{"compound": "pyrite-type HAlO2", "system": "uniaxially strained by +0.8% along [001]", "method": "SevenNet-l3i5 (machine-learned potential)", "strain energy [meV/atom]": 0.481, "σ_uniaxial (tensile > 0) [GPa]": 2.771}
{"compound": "sidorenkite (Na3MnCPO7)", "system": "uniaxially strained by -2% along [001]", "method": "MACE-MPA-0 (machine-learned potential)", "strain energy [meV/atom]": 1.429, "σ_uniaxial (tensile > 0) [GPa]": -1.805}
{"compound": "In2AlGaMg2O8", "space_group": "Pm", "system": "uniaxially strained by +2% along [001]", "method": "DFT (PBE)", "strain energy [meV/atom]": 2.380, "σ_uniaxial (tensile > 0) [GPa]": 3.389}
{"compound": "cadmium metasilicate", "space_group": "C2/m", "system": "biaxial ε∥ = -4.5%, (100) plane", "method": "MACE-MPA-0 (machine-learned potential)", "strain energy [meV/atom]": 32.33, "average in-plane stress (tensile positive) [GPa]": -6.444}
{"compound": "gallium mononitride", "system": "biaxial ε∥ = +2.4%, (11-20) plane", "method": "DFT (PBE)", "strain energy [meV/atom]": 15.31, "average in-plane stress (tensile positive) [GPa]": 8.341}
{"compound": "K2SeBr6", "space_group": "Fm-3m", "system": "+1% uniaxial strain along [110]", "method": "PET-OMat-S (machine-learned potential)", "strain energy [meV/atom]": 0.104, "σ_uniaxial (tensile > 0) [GPa]": 0.100}
{"compound": "MgBi2TiO6", "space_group": "R3", "system": "biaxial ε∥ = -0.8%, (0001) plane", "method": "PET-OMat-S (machine-learned potential)", "strain energy [meV/atom]": 1.516, "average in-plane stress (tensile positive) [GPa]": -2.340}
{"compound": "Sn6SSe2Te3", "space_group": "C2/m", "system": "biaxial ε∥ = +1%, (001) plane", "method": "PET-OMAD-S (machine-learned potential)", "strain energy [meV/atom]": 0.996, "average in-plane stress (tensile positive) [GPa]": 0.518}
{"compound": "RuCo2Si6", "space_group": "P-3m1", "system": "biaxial ε∥ = -1%, (11-20) plane", "method": "MACE-MPA-0 (machine-learned potential)", "strain energy [meV/atom]": 1.857, "average in-plane stress (tensile positive) [GPa]": -2.234}
{"compound": "LaYAl2O6", "space_group": "R32", "system": "+0.75% biaxial strain in the (10-10) plane", "method": "MACE-MPA-0 (machine-learned potential)", "remark": "doubtful: the cells may differ in a second way, such as a distortion that only some of them made, so their differences needn't come from the stated change", "strain energy [meV/atom]": 0.537, "average in-plane stress (tensile positive) [GPa]": 2.325}
{"compound": "GeSi2N4", "space_group": "Cc", "system": "uniaxially strained by -0.8% along [010]", "method": "PET-MAD-S 1.6+D3(BJ) (machine-learned potential)", "strain energy [meV/atom]": 0.767, "σ_uniaxial (tensile > 0) [GPa]": -3.012}
{"compound": "GaAlP2", "space_group": "P3m1", "system": "uniaxial ε_[0001] = +3%, ε⊥ = 0", "method": "GFN1-xTB (tight binding)", "strain energy [meV/atom]": 8.467, "σ_uniaxial (tensile > 0) [GPa]": 3.997}
{"compound": "MgTaNbO6", "space_group": "P-421m", "system": "-0.8% uniaxial strain along [001]", "method": "MACE-MPA-0 (machine-learned potential)", "strain energy [meV/atom]": 0.750, "σ_uniaxial (tensile > 0) [GPa]": -2.545}
{"compound": "delta-molybdenum mononitride", "space_group": "P63mc", "system": "biaxial ε∥ = -2%, (0001) plane", "method": "MACE-MPA-0 (machine-learned potential)", "remark": "doubtful", "strain energy [meV/atom]": 20.42, "average in-plane stress (tensile positive) [GPa]": -17.93}
{"compound": "Ni9Sn2Sb", "space_group": "I4/mmm", "system": "uniaxially strained by +3% along [100]", "method": "DFT (PBE)", "strain energy [meV/atom]": 4.286, "σ_uniaxial (tensile > 0) [GPa]": 3.419}
{"compound": "Cd4SSeTe2", "space_group": "Pm", "system": "biaxial ε∥ = +2.4%, (001) plane", "method": "DFT (PBEsol)", "strain energy [meV/atom]": 6.502, "average in-plane stress (tensile positive) [GPa]": 1.546}
{"compound": "MgZnO2", "space_group": "R3m", "system": "uniaxial ε_[11-20] = +2.4%, ε⊥ = 0", "method": "rigid-ion Morse (force field)", "strain energy [meV/atom]": 4.203, "σ_uniaxial (tensile > 0) [GPa]": 4.627}
{"compound": "WNb3Se7Te", "space_group": "P3m1", "system": "+1.5% biaxial (0001) strain at constant perpendicular cell length", "method": "PBE+D3(BJ)", "strain energy [meV/atom]": 5.053, "average in-plane stress (tensile positive) [GPa]": 2.655}
{"compound": "Ba2TiSnO6", "space_group": "P4/mmm", "system": "biaxial ε∥ = +1%, (001) plane", "method": "rigid-ion Morse (force field)", "strain energy [meV/atom]": 2.060, "average in-plane stress (tensile positive) [GPa]": 2.420}
{"compound": "Ge2As2Te5", "space_group": "P-3m1", "system": "biaxial ε∥ = -2%, (0001) plane", "method": "rev-vdW-DF2", "strain energy [meV/atom]": 6.344, "average in-plane stress (tensile positive) [GPa]": -1.850}
{"compound": "InGaP2", "space_group": "P3m1", "system": "uniaxially strained by +1% along [0001]", "method": "GFN1-xTB (tight binding)", "strain energy [meV/atom]": 0.953, "σ_uniaxial (tensile > 0) [GPa]": 1.264}
{"compound": "GaAl2As3", "space_group": "P3m1", "system": "biaxial ε∥ = -1.2%, (0001) plane", "method": "PET-MAD-S 1.6+D3(BJ) (machine-learned potential)", "strain energy [meV/atom]": 3.257, "average in-plane stress (tensile positive) [GPa]": -1.962}
{"compound": "RuNiSi2", "space_group": "P21", "system": "biaxial ε∥ = -1.2%, (001) plane", "method": "PET-OMat-S+D3(BJ) (machine-learned potential)", "strain energy [meV/atom]": 3.845, "average in-plane stress (tensile positive) [GPa]": -4.546}
{"compound": "MgZnIn4O8", "space_group": "F-43m", "system": "biaxial ε∥ = -2%, (001) plane", "method": "DFT (PBE)", "strain energy [meV/atom]": 6.671, "average in-plane stress (tensile positive) [GPa]": -3.929}
{"compound": "HfZrTi2Se8", "space_group": "C222", "system": "biaxial ε∥ = -1.5%, (010) plane", "method": "r2SCAN meta-GGA", "strain energy [meV/atom]": 7.027, "average in-plane stress (tensile positive) [GPa]": -2.963}
{"compound": "platinum disulphide", "space_group": "P-3m1", "system": "uniaxially strained by -0.8% along [1-100]", "method": "DFT-LDA", "strain energy [meV/atom]": 0.621, "σ_uniaxial (tensile > 0) [GPa]": -1.501}
{"compound": "HfTi2Nb2N5", "space_group": "R3m", "system": "uniaxially strained by -1% along [11-20]", "method": "SevenNet-0 (machine-learned potential)", "strain energy [meV/atom]": 0.594, "σ_uniaxial (tensile > 0) [GPa]": -1.781}
{"compound": "Li4Na2HgPb", "space_group": "P4/mmm", "system": "+1.6% biaxial strain in the (001) plane", "method": "PET-OMAD-S (machine-learned potential)", "strain energy [meV/atom]": 1.044, "average in-plane stress (tensile positive) [GPa]": 0.518}
{"compound": "RbAuSe", "space_group": "Cmcm", "system": "+4.5% biaxial (001) strain at constant perpendicular cell length", "method": "DFT (PBEsol)", "strain energy [meV/atom]": 10.82, "average in-plane stress (tensile positive) [GPa]": 1.031}
{"compound": "B20 cobalt monosilicide", "space_group": "P213", "system": "biaxial ε∥ = -1.5%, (001) plane", "method": "WC", "strain energy [meV/atom]": 6.553}
{"compound": "ScInN2", "space_group": "R-3m", "system": "uniaxial ε_[0001] = -4.5%, ε⊥ = 0", "method": "revPBE", "remark": "doubtful: it includes the strain energy of another functional's geometry", "strain energy [meV/atom]": 61.00}
{"compound": "In4BP5", "space_group": "Cm", "system": "biaxial ε∥ = +2%, (001) plane", "method": "PET-OMAD-S (machine-learned potential)", "strain energy [meV/atom]": 6.671, "average in-plane stress (tensile positive) [GPa]": 2.366}